First-principles data

According to PBE, PtPd$_2$IrSi$_4$ [Pm] has an average Ir-site bond length (10 nearest neighbors) of 2.649 Å.
According to PBEsol, Ir$_2$Ni$_2$SiGe$_3$ [Pm] has an average Ir-site bond length (10 nearest neighbors) of 2.632 Å.
At the PBEsol level, Co$_2$PtIrSi$_4$ [Pm] shows an average Ir-site bond length (10 nearest neighbors) of 2.605 Å.
At the PBEsol level, IrNiSi$_2$ [Pm] shows an average Ir-site bond length (10 nearest neighbors) of 2.584 Å.
According to PBE, Pt3IrGeSi3 [Pm] has an average Ir-site bond length (10 nearest neighbors) of 2.689 Å.
At the PBEsol level, ordered IrSi$_{0.25}$Ge$_{0.75}$ [Cm] shows an average Ir-site bond length (10 nearest neighbors) of 2.663 Å.